oxygen vacancy in amorphous InGaZnO₄, 168-atom sample no. 5
functional: DD-PBE0
remark: a learned potential made the glass; not checked against measurements; corrected for the glass's own relaxation
depth of the thermodynamic transition level ε(+2/0) below the CBM, using the most stable site for each charge: 0.22 eV